First-principles data

Sc3FeAu2 (No. 123) / DFT (r2SCAN) / cell volume per atom: 18 A^3/atom
K2FeF5 (Pnma) / r²SCAN+U / average spin moment per Fe atom including induced moments: 5 Bohr magnetons
V6IrPt (No. 200) / DFT (r2SCAN) (remark: metallic, and in good metals electrons carry most of the heat) / ratio of bulk modulus to shear modulus: 2.04 / longitudinal sound velocity: 6.19 km s⁻¹ / S-wave velocity VS: 3.37 km s⁻¹ / average acoustic velocity: 3.76 km s⁻¹ / TD: 470 K / minimum phonon thermal conductivity: 1.3 W m-1 K-1
AuGeP (No. 5) / DFT (r2SCAN) / ⟨q_Bader⟩(Au): -0.30 e / ⟨q_Bader⟩(Ge): 0.45 e / ⟨q_Bader⟩(P): -0.15 e
SrAu5Al (No. 119) / DFT (r2SCAN) / reflectivity at 450 nm: 56 % / reflectivity at 550 nm: 67 % / reflectivity at 633 nm: 64 % / reflectivity at 650 nm: 64 %
CsLiMnTe2 (I-4m2) / r²SCAN+rVV10 / formation energy from the elements: -1.1 eV/atom
SrNi2Rh (No. 160) / DFT (r2SCAN) / CIELAB lightness: 79 / color coordinate a*: 0.00 / b* value: 3 / CIE 1976 a,b chroma: 3
Na2AmSe3 (No. 12) / r²SCAN+rVV10 / magnetic moment per atom: 0.8 μB per atom
Ti4Zn3Al2 (No. 12) / DFT (r2SCAN) / titanium 3d occupation number per atom: 3.1 / occupied Ti 3d band centre relative to EF: -1.47 eV / zinc 3d occupation number per atom: 9.9 / occupied Zn 3d band centre relative to EF: -7.40 eV / aluminum 3p occupation number per atom: 2.9 / occupied Al 3p band centre relative to EF: -3.01 eV
AcMgAgP2 (No. 156) / DFT (r2SCAN) / energy above the ground-state hull: 0.0 meV per atom / energy of cohesion: 3.98 eV/atom / ρ: 5.96 g/cm³ / formation enthalpy with spin-orbit coupling: -1.004 eV/atom
Fe14CoZn (No. 65) / DFT (r2SCAN) / Co magnetic moment: 1.93 Bohr magnetons / Zn magnetic moment: -0.09 Bohr magnetons
CaIr2Al9 (No. 141) / DFT (r2SCAN) (remark: metallic, and in good metals electrons carry most of the heat) / ratio of bulk modulus to shear modulus: 2.20 / longitudinal sound velocity: 5.83 km s⁻¹ / S-wave velocity VS: 3.10 km s⁻¹ / average acoustic velocity: 3.46 km s⁻¹ / TD: 405 K / minimum phonon thermal conductivity: 1.0 W m-1 K-1